vapor-phase conversion of Rh(CH2CHCH2)(CO)2 and AlCl3 into RhCl(CO)2 and Al(CH2CHCH2)Cl2 by exchange of ligands
functional: r²SCAN-D4//ωB97X-D3(BJ)
remark: not checked against measurements
TS enthalpy at 298 K relative to separated reactants (singlet pathway, step 1 of 2): -27.4 kJ mol⁻¹